With PBEsol, we obtain for face-centered cubic Pb (remark: not checked against measurements; the lattice has imaginary phonons at 295 K in one or more functionals) a combined area of the spin-up and spin-down Fermi surfaces of 38.5 Å⁻², an average Fermi velocity of 14.7 ×10⁵ m/s and a density of states at the Fermi level of 0.499 states/(eV atom). With ωB97M-V//ωB97X-D3(BJ), we obtain for the gas-phase DEA reaction TiOF + e⁻ → TiO⁻ + F (remark: not checked against measurements) a reaction threshold energy from thermochemistry at 0 K of 4.72 eV. Calculations on the gas-phase dissociation ZnEt2(NCMe) → ZnEt2 + MeCN (NCMe: acetonitrile) with PBE0-D3(BJ)//ωB97X-D3(BJ) (remark: not checked against measurements) yield a 0 K bond dissociation energy of 0.21 eV. With r2SCAN + transition-state theory, we obtain for hydrogen-occupied oxygen vacancy (one H) in a-In-Ga-Zn-O, metal atomic ratio In:Ga:Zn = 3:1:1 (site-averaged) (remark: a learned potential made the glass; not checked against measurements; in r2SCAN it would probably ionise first at some sites) a log10 of the hop rate (s⁻¹) for the lowest-barrier jump of metal-bound H to form a hydroxyl, charge state +1, 100 °C of 0.1, a log10 of the hop rate (s⁻¹) for the lowest-barrier jump of metal-bound H to form a hydroxyl, charge state +1, 250 °C of 3.9 and a log10 of the hop rate (s⁻¹) for the lowest-barrier jump of metal-bound H to form a hydroxyl, charge state +1, 400 °C of 6.0. Calculations on a single Al self-diffusion hop by the vacancy mechanism in intermetallic HfAl in Cmcm, No. 63 (d = 3.25 Å, Δ(x, y, z) = (1, 0, 0) in fractional coordinates) with LAK + a wind-force scattering model (remark: the same calculation in r2SCAN missed its lab check; its sign is often wrong in transition metals) yield an electron-wind coefficient K = Z*_wind ρ for current along the jump (negative for a push along the electron flow) of 143 μΩ-cm. Calculations on the reaction AlH(Cp)* → AlH* + (Cp)* on Al-terminated RuAl(100) with r2SCAN+rVV10//rev-vdW-DF2 (remark: the same calculation in rev-vdW-DF2 missed its lab check; DFT didn't follow the whole path) yield an activation barrier relative to the adsorbed reactant of 0.58 eV. Calculations on O-site N in alpha-quartz GeO2 in P3_121, No. 152 (charge 0, spin 1/2, about C1 symmetry, nucleus: O with 2 Ge at 1.74 to 1.75 Å, 2.89 Å from the atom with the most spin) with DD-PBE0 on HSE06 geometries yield a ¹⁷O isotropic hyperfine coupling constant of -6.24 MHz, an axial component of the ¹⁷O hyperfine tensor, (A∥ − A_iso)/2 of -3.52 MHz, a quadrupolar coupling constant χ of oxygen-17 of -7.57 MHz and a Voronoi atomic spin population ρ of 0.018 electrons. With r2SCAN on r2SCAN+rVV10 geometries, we obtain for MoS2 (2H polytype, P63/mmc) containing 7.7×10²⁰ Ta atoms per cm³ on 4.17% of its Mo lattice sites (bulk layered compound, periodic impurities in the neutral charge state, lattice vectors from r2SCAN+rVV10 before doping, SOC off) (remark: not checked against measurements) a Fermi velocity relative to that of the undoped band, corrected for supercell zone folding of 0.96, a Bloch character of the unfolded band at the Fermi energy of 87 %, a site-projected band weight on Ta (Fermi surface) of 4.8 % and a site-projected band weight at the Fermi surface (replaced atom, before doping) of 2.9 %. Calculations on the etch step (*N)SiF3 + HF(g) + H2O(g) → *NH + H2O(g) + SiF4(g) (HF breaking the last Si-N back bond, with H2O as the proton's relay; once the site has reacted with 2 HF; the site also has a dative bond to *NH2) on amorphous Si3N4 with 4.3 NH2 and 4.3 NH per nm² (at the Si that starts bonded to F at 1.61, F at 1.61, F at 1.63, N at 1.72 and N at 2.15 Å, whose 1.72 Å bond breaks, 1.16 nm² cell) with HSE06-D3(BJ)//r2SCAN+rVV10 with a ωB97M-V cluster correction (remark: r2SCAN+rVV10 missed its lab check on barriers; a higher saddle may lie on the way; its edge-sharing tetrahedra may be unusually reactive; one patch of a glass that a learned potential made; one site of one small amorphous model; the surface is metastable, as it has a lower form) yield an E_act (adsorbed reactants → TS) of 1.50 eV, a barrier height relative to the separated reactants of 0.47 eV, a reverse barrier height measured from the adsorbed product state of 2.20 eV and an effective barrier (largest energy rise from an earlier to a later state along the pathway, including desorption) of 1.50 eV. With r2SCAN, we obtain for a freestanding 0.5-nm-thick (100)-oriented thin film of Ta in Im-3m, No. 229 (thickness of 3 atomic planes) (remark: this method missed its lab check on elements' work functions) a workfunction ϕ of 3.71 eV. Calculations on the reaction F* + aniline → NHPh* + HF on amorphous SiO2 bearing 4.1 fluorine atoms per square nanometer (A = 1.45 nm², P = 10 Pa) with transition-state theory on HSE06-D3(BJ)//r2SCAN+rVV10 (remark: r2SCAN+rVV10 missed its lab check on sticking probabilities; one patch of a glass that a learned potential made; the slab has a lower form) yield an Arrhenius activation energy Ea with the adsorbed state as initial state, T = 250 °C of 1.40 eV, a log10 of the surface reaction rate constant relative to the adsorbed state, k in s⁻¹, T = 250 °C of -1.7, a log10(k_−1/s⁻¹) for the reverse step at 250 °C of 8.0 and a log10 of the probability of reaction per gas-surface collision at 250 °C of -12.2. Calculations on an O vacancy near the interface of amorphous HfO2 on amorphous InGa3Zn2O8 (0.1 Å into the amorphous HfO2 from interface 2, total charge +2, reaction: H in the O vacancy + H on a nearby anion → the vacancy + H2) with HSE06 (remark: one path at one site in one model; an end point may not be fully relaxed; the end is hardly a minimum; not checked against measurements) yield a reverse barrier of 0.01 eV. With RPBE//r2SCAN+rVV10, we obtain for the reaction In* + WF6(g) → [1 W in In's place, with 3 F adsorbed]* + InF3(g) at a top In atom (originally bonded to 5 O) on clean In2O3(111), bixbyite (D5_3) structure (1.78 nm² surface cell) (remark: not checked against measurements) a conversion reaction energy of -0.33 eV. With r2SCAN, we obtain for an O atom (bonded to 2 In, 1 Ga and 1 Zn; 2.83 Å from the defect) at interstitial H (charge +1; as a hydroxyl; nearest metals Zn at 2.5 Å, In at 2.6 Å, Ga at 2.6 Å, Zn at 2.6 Å and Zn at 2.8 Å) in low-density non-crystalline InGaZnO4 (mass density 4.75 g/cm³) (remark: such values missed their lab check; a learned potential made the glass; includes a lasting rearrangement of the glass) a ¹⁷O NMR quadrupolar coupling parameter C_Q of 3.20 MHz and an EFG asymmetry parameter η of 0.43. Calculations on a Ga atom (neighbours O at 1.79, 1.85 and 1.87 Å; H at 1.65 Å; nearest metal Ga at 2.83 Å; 1.65 Å from the defect) at an O vacancy holding two H (charge +2; as one H on metal and a hydroxyl; the missing O was bonded to 1 In and 2 Ga; nearest metals In at 2.0 Å, Ga at 2.2 Å, Ga at 2.2 Å, Ga at 3.2 Å and In at 3.3 Å) in a-InGaO (In:Ga = 1:1) with LAK on r2SCAN geometries (remark: such values missed their lab check; a learned potential made the glass; the structure isn't a minimum in HSE06; the sign means little, as η is near 1) yield a ⁷¹Ga C_Q of -24.3 MHz and an EFG asymmetry parameter η of 0.98. Calculations on an isolated H adatom on clean β-Mo2N(001) with transition-state theory on RPBE with rev-vdW-DF2's prefactor (remark: the same calculation in r2SCAN+rVV10 missed its lab check on barriers) yield a hopping rate per path in the second easiest direction at 25 °C of 4.6e+07 s⁻¹, a hopping rate per path in the second easiest direction at 100 °C of 6e+08 s⁻¹, a hopping rate per path in the second easiest direction at 250 °C of 1.1e+10 s⁻¹ and a hopping rate per path in the second easiest direction at 400 °C of 5.6e+10 s⁻¹.